Calculated properties

BaAl2SiTe6 in P1 by HSEsol => calculated band gap 2.2 eV
O₄Ti₃ in I4/mmm, tetragonal by DFT (PBE) => bulk modulus 215 GPa
B₂MgO₄ in I4̄, tetragonal by r2SCAN+U => net magnetic moment 0.0 μB per atom
CsPbBr3 in C2/c by HSEsol => formation energy -1.4 eV per atom
AlFe₃Li₂Ni₉P₆ in P6̄, hexagonal by r2SCAN meta-GGA => density 6.17 g/cm³, cohesive energy 4.51 eV/atom, states at Fermi level 0.489 per eV per atom
AlNaO₈S₂ in C2, monoclinic by r2SCAN meta-GGA => density 2.07 g/cm³, energy above competing phases 81 meV/atom, cohesive energy 4.71 eV/atom [measured: AlNaO8S2 (phase not stated): density 2.85 g/cm³]
CaCl₂Cs₂H₂ in I4/mmm, tetragonal by HSE06 hybrid DFT => net magnetic moment 0.0 μB per atom
AsClNi₂O₄ in I4₁/amd, tetragonal by r2SCAN+U => net magnetic moment 0.0 μB per atom
Mn2CuGe in P4/nmm by r2SCAN+rVV10 => formation energy -0.1 eV per atom
Co₂Se₄Zn in Fd3̄m, cubic by r2SCAN meta-GGA => net magnetic moment 0.0 μB per atom
In₂NiSn in P3̄m1, trigonal by r2SCAN meta-GGA => formation energy -0.1 eV per atom
Cl₂Te₁₁ in C2, monoclinic by r2SCAN+D3 => density 5.57 g/cm³
NdC4SeBr in Pm by r2SCAN+rVV10 (remark: 4f moments left out) => net magnetic moment 0.0 μB per atom
HfSi₆Zr₂ in Cmcm, orthorhombic by r2SCAN meta-GGA => formation energy -0.6 eV per atom
Br₄CrFe in P2₁/c, monoclinic by r2SCAN+U+rVV10 => volume 26 Å³ per atom
HRbS in P4/nmm, tetragonal by r2SCAN meta-GGA => calculated band gap 3.4 eV